Computed values

two-step (AB) thermal ALD of Mo on single-crystal Mo(321), A = MoOCl4, B = Si2H6, doses: 10 Pa for 2 s then 100 Pa for 10 s, with 5 s purges; a mean-field microkinetic model on RPBE//rev-vdW-DF2 (worse than guessing on published processes) (remark: this model missed its lab check; every site acts as a step edge in the model; saturation is unsure, as dense layers rebuild the surface; self-limited growth, with solid SiO2 favoured); net Mo atom uptake per ALD cycle at 200 °C 2.3 atoms/nm²
gas-phase fragmentation of RuS⁺ to S⁺ and neutral Ru; ωB97M-V//ωB97X-D3(BJ) (remark: not checked against measurements; a ground state's spin is unsure; an atom's spin-orbit lowering may be too small); 0 K dissociation energy 5.97 eV
polar orthorhombic HfO2 in #29, P-for-Hf substitution (PHf); r2SCAN; net atomic charge of P from Bader analysis, defect charge state +1 3.85 e; net atomic charge of P from Bader analysis, defect charge state -1 2.30 e
CuAl2-type AgIn2, Fuchs–Sondheimer p = 0, no grain-boundary scattering, averaged over orientations; RPBE + a Boltzmann size-effect model (remark: not checked against measurements; its bulk resistivity comes from a calculation that missed its lab check); ρ(295 K) of a square wire, w = h = 5 nm 36.7 μΩ cm; ρ(295 K) of a square wire, w = h = 10 nm 26.1 μΩ cm; ρ(295 K) of a square wire, w = h = 20 nm 20.9 μΩ cm; ρ(295 K) of a square wire, w = h = 50 nm 17.9 μΩ cm
gaseous Si(SiMe3)(OMe)3; PBE0-D3(BJ); dipole moment μ 1.07 D; E(HOMO) -7.05 eV; calculated H-L gap 6.80 eV; zero point energy 630.3 kJ mol⁻¹; S°(298 K) 586 J/(mol K); harmonic frequency of the mode with the highest IR intensity 1134 1/cm
aqueous reaction H3PO4 + Ga(OH)2(OGaF2(H2O))(H2O) → P(O)(OH)2(OGaF2(H2O)) + Ga(OH)3(H2O), 1 mol dm⁻³ in pure water, undissociated forms, no explicit solvent; LC-ωPBE-D3(BJ)/SMD//B3LYP-D4 (remark: checked against only a few measurements); ΔG_rxn at 25 °C 9.7 kJ mol⁻¹
monoclinic (P21/c) ZrO2 with Al on 6.25% of the cation sites and F on 3.12% of the anion sites, stress-free, one quasi-random Zr30Al2O62F2 cell; r2SCAN+rVV10; effective coordination number of aluminum 5.7; average bond length l_av of Al 1.938 angstrom; effective coordination number of zirconium 6.6; average bond length l_av of Zr 2.134 angstrom; effective coordination number of oxygen 3.3; average bond length l_av of O 2.120 angstrom
TiCl4 on Ge(110) whose top Ge atoms each carry one H, undissociated, 0.74 molecules/nm²; ωB97M-V//r2SCAN+rVV10 (remark: not checked against measurements); ΔE_ads (negative means binding) -0.40 eV
gas-phase dissociation Sc(vinyl)Cl2 → ScCl2 + C2H3; CCSD(T)//ωB97X-D3(BJ) (remark: not checked against measurements); BDE(0 K) 3.89 eV
diamond cubic Si in Fd-3m, Au on Si's site next to N on Si's site, charge +1, Cs symmetry; PBEsol at r2SCAN's lattice; N–Si separation averaged over 3 neighbours of the defect's nitrogen atom (64-site supercell, single-k-point sampling) 1.865 angstrom
OSG network (SiCOH) of composition Si30C10O55H30 with a third as many CH3 groups as silicon atoms, one N2 molecule, at the limiting aperture of a single model cell, centered 1.34 Å from the closest atom of the undeformed glass, with a nearest contact of 2.47 Å from diffusant N to network H; r2SCAN on r2SCAN+rVV10 geometries (remark: not checked against measurements; the glass is a bond-switching model; a structure isn't fully relaxed); overall diffusion barrier along the optimal minimum-energy path (MEP) through the glass, referenced to the lowest-energy site 0.77 eV
a-SiO2 (4.1 Si-CH3/nm²), C atom (in a molecule with no bond to the surface; bonded to 3 H and C; one of 4 alike) of intact adsorbed Zr(NEtMe)4, coverage = 0.69/nm2; PBEsol ΔSCF on r2SCAN+rVV10 geometries (remark: not checked against measurements; one small patch, and a learned potential made the glass); core-level C 1s binding-energy shift (relative to C bonded to 3 H and C in gaseous Zr(NEtMe)4) -0.84 eV